Calculated properties

amorphous InGaZnO4 (cooled at 3 K/ps), Ga atom (bonded to 4 O; 3.03 Å from the defect) at interstitial H (charge +1; as a hydroxyl; nearest metals Ga at 2.3 Å, Ga at 2.4 Å, In at 2.6 Å, Ga at 3.0 Å and Ga at 3.0 Å); DFT-r2SCAN (remark: not checked against measurements; a learned potential made the glass; without the cell's charged background, about 0.2 eV higher per unit of positive charge; with the core hole its sign may differ); Ga 1s binding energy shift in the initial-state approximation, relative to the Ga mean in the pristine film: 0.36 eV; Ga 1s BE shift (initial state only, same atom, defective minus pristine): 0.20 eV